Q: What does PET-MAD-S 1.6 (machine-learned potential) give for LaTiNO2 (space group I212121) (+3% biaxial strain in the (001) plane, other dimensions held)?
A: The elastic strain energy is 27.60 meV/atom and the direction-averaged in-plane stress σ$_{ip}$ (positive for tension) is 11.22 GPa.

Q: What does CHGNet 0.3.0 (machine-learned potential) give for Pt$_{2}$CoSc$_{3}$ (space group P4/mmm) (biaxially strained by +1.5% in the (001) plane, cell otherwise fixed)?
A: The elastic strain energy is 6.285 meV/atom and the direction-averaged in-plane stress σ$_{ip}$ (positive for tension) is 3.779 GPa.

Task: estimate the DFT (LDA) result for a two-dimensional crystal of CoFePI (biaxial strain ε$_{∥}$ = +2%) (remark: doubtful).
Answer: elastic strain energy 8.211 meV/atom and average in-plane stress σ$_{2D}$ (+ tensile, − compressive) 1.928 N/m

Task: estimate the PET-OMAD-S (machine-learned potential) result for Co$_{7}$V$_{3}$ (space group C2/m) (biaxially strained by +1% in the (100) plane, cell otherwise fixed).
Answer: elastic strain energy 3.771 meV/atom and direction-averaged in-plane stress σ$_{ip}$ (positive for tension) 5.627 GPa